Computed values

tetragonal Sr2SbBr [I4_1/amd, no. 141] | PBEsol | wavenumber of the lowest-lying optical phonon at the Brillouin zone centre (negative if imaginary) 49.98 cm^-1